Calculated properties

| Formula | Symmetry | Case | Theory | Remark | Result |
|---|---|---|---|---|---|
| GaAl5P6 | C222 | neutral P interstitial, 24-atom cell | r2SCAN+D3(BJ) | - | calculated gap between filled and empty levels 0.000 eV |
| trigonal In<sub>2</sub>GaP<sub>3</sub> | P3m1 | neutral antisite Ga on the P sublattice (Ga<sub>P</sub>) (next to 1 Ga and 3 In), simulation box of 24 atoms | PBE+D3(BJ) | - | calculated gap between filled and empty levels 0.000 eV |
| rhombohedral In<sub>2</sub>CTe | R3m | neutral In monovacancy (V<sub>In</sub>) (3-fold site), (0001) biaxial strain ε = -1% (indexed on the ordered crystal's axes), 28 atoms per cell | PBE+D3 | - | calculated gap between filled and empty levels 0.000 eV |
| trigonal HfSe<sub>2</sub> | P-3m1 | As on the Se site (As<sub>Se</sub>), 1-in-18 doping, with -1% equibiaxial strain parallel to (0001) | PBE+D3(BJ) | - | calculated gap between filled and empty levels 0.000 eV |
| stannite Cu<sub>2</sub>HgGeS<sub>4</sub> | I-42m | - | WC | - | calculated gap between filled and empty levels 0.018 eV |
| graphite (C) | P6<sub>3</sub>/mmc | neutral C self-interstitial (C<sub>i</sub>), simulation box of 48 atoms | SCC-DFTB+LJ (tight binding) | - | calculated gap between filled and empty levels 0.000 eV |
| trigonal In<sub>3</sub>P<sub>2</sub>Sb | P3m1 | Te on the Sb site (Te<sub>Sb</sub>), substitution level 1/4 | RPBE | - | calculated gap between filled and empty levels 0.000 eV |
| monoclinic Ge<sub>2</sub>Si | Pm | neutral Si monovacancy (V<sub>Si</sub>) (site 4 of 4), simulation box of 24 atoms | HSE03 | doubtful: the moment doesn't fit the electron count, so bands are partly filled on this k-mesh | calculated gap between filled and empty levels 0.000 eV; net spin moment of the cell 0.731 μB; largest spin moment on one atom 0.081 μB |
| trigonal In<sub>3</sub>As<sub>2</sub>Sb | P3m1 | neutral antisite As on the Sb sublattice (As<sub>Sb</sub>), simulation box of 24 atoms | HSE | - | calculated gap between filled and empty levels 0.119 eV |
| In5AlN6 | P3m1 | Si substituting for N (site 1 of 6), 1 in 18 | PBE0 | doubtful: the step to a band edge, which was taken from another method's bands, may not hold here | calculated gap between filled and empty levels 0.000 eV |
| trigonal SiGe | P3m1 | Bi on the Ge site (Bi<sub>Ge</sub>) (next to 4 Si), substitution level 1/16 | GGA-PBE | - | calculated gap between filled and empty levels 0.000 eV |
| monoclinic SnSi<sub>3</sub> | P2/m | P on the Si site (P<sub>Si</sub>) (next to 2 Si and 2 Sn), 16.7% P doping | BLYP | - | calculated gap between filled and empty levels 0.000 eV |
| trigonal Ga<sub>5</sub>AlN<sub>6</sub> | P3m1 | Si on the Ga site (Si<sub>Ga</sub>) (site 2 of 5), 20% Si doping | HSE03 | - | calculated gap between filled and empty levels 0.000 eV |
| HfZrSe4 | P-3m1 | Br substituting for Se (next to 3 Zr), under +1.5% of biaxial strain in the (0001) plane, 25% Br | rev-vdW-DF2 | - | calculated gap between filled and empty levels 0.000 eV |
| monoclinic BaSrAl<sub>2</sub>As<sub>2</sub> | Pm | neutral Al monovacancy (V<sub>Al</sub>) (site 1 of 2), simulation box of 24 atoms | GGA-PBEsol | - | calculated gap between filled and empty levels 0.000 eV |
| rhombohedral HgZnTe<sub>2</sub> | R3m | - | GGA-PBEsol | - | calculated gap between filled and empty levels 0.000 eV |
| trigonal In<sub>3</sub>PAsSb | P3m1 | neutral antisite P on the As sublattice (P<sub>As</sub>), simulation box of 24 atoms | GGA-PBEsol | - | calculated gap between filled and empty levels 0.000 eV |
| orthorhombic In<sub>3</sub>GaP<sub>3</sub>Sb | Pmm2 | - | r²SCAN | - | calculated gap between filled and empty levels 0.195 eV |
| cubic SrTiO<sub>3</sub> | - | Bi on the Ti site (Bi<sub>Ti</sub>), substitution level 1/8 | GGA-PBE | - | calculated gap between filled and empty levels 0.000 eV |
| LuYTa2O8 | C2 | N substituting for O (site 1 of 4), 6.25% N | PBE0 | - | calculated gap between filled and empty levels 3.070 eV; net spin moment of the cell 1 μB; largest spin moment on one atom 0.602 μB |
| triclinic Ge<sub>5</sub>Si<sub>7</sub> | P1 | Ga on the Ge site (Ga<sub>Ge</sub>) (site 5 of 5), substitution level 1/10 | GFN1-xTB (tight binding) | - | calculated gap between filled and empty levels 0.000 eV |
| tetragonal InSc<sub>2</sub>AlN<sub>4</sub> | P-4m2 | neutral Al monovacancy (V<sub>Al</sub>), simulation box of 32 atoms | HSE | - | calculated gap between filled and empty levels 0.000 eV |
| trigonal HfZrS<sub>2</sub>Se<sub>2</sub> | P3m1 | As on the S site (As<sub>S</sub>) (next to 3 Hf), substitution level 1/8 | PBE+D3(BJ) | - | calculated gap between filled and empty levels 0.000 eV |
| orthorhombic Hg<sub>2</sub>ZnSTe<sub>2</sub> | Imm2 | neutral Zn monovacancy (V<sub>Zn</sub>), simulation box of 30 atoms | LDA | - | calculated gap between filled and empty levels 0.000 eV |
| tetragonal In<sub>2</sub>GaAlN<sub>4</sub> | I-4 | Cd on the Ga site (Cd<sub>Ga</sub>), substitution level 1/4 | HSE06+D4 | - | calculated gap between filled and empty levels 0.000 eV; largest spin moment on one atom 0.200 μB |
| SnGe3 | P1 | neutral Ge-on-Sn antisite (next to 3 Ge and 1 Sn), 24-atom cell | HSE | - | calculated gap between filled and empty levels 0.000 eV |
| beta-MoSi<sub>2</sub> | - | Zr on the Mo site (Zr<sub>Mo</sub>), substitution level 1/9 | HSE | - | calculated gap between filled and empty levels 0.133 eV |
| monoclinic In<sub>2</sub>B<sub>2</sub>AsP<sub>3</sub> | Pm | Cd on the In site (Cd<sub>In</sub>) (next to 4 P), 12.5% Cd doping | AM05 | - | calculated gap between filled and empty levels 0.000 eV |
| orthorhombic FeSbAs | Pmn2<sub>1</sub> | neutral Fe monovacancy (V<sub>Fe</sub>), simulation box of 24 atoms | GGA-PBE | - | calculated gap between filled and empty levels 0.000 eV |
| trigonal HfZrSnSe<sub>6</sub> | P3m1 | Sb on the Se site (Sb<sub>Se</sub>) (site 1 of 6), substitution level 1/24 | HSE | doubtful: the step to a band edge, which was taken from another method's bands, may not hold here | calculated gap between filled and empty levels 0.000 eV |
| trigonal Si<sub>3</sub>Ge<sub>2</sub>Sn | P3m1 | Pb on the Sn site (Pb<sub>Sn</sub>) (next to 3 Ge and 1 Si), 16.7% Pb doping | r²SCAN | - | calculated gap between filled and empty levels 0.000 eV |
| trigonal K<sub>2</sub>PtC<sub>2</sub> | P-3m1 | Au on the Pt site (Au<sub>Pt</sub>), 25% Au doping, +2% biaxial strain in the (0001) plane | SCAN | - | calculated gap between filled and empty levels 0.000 eV |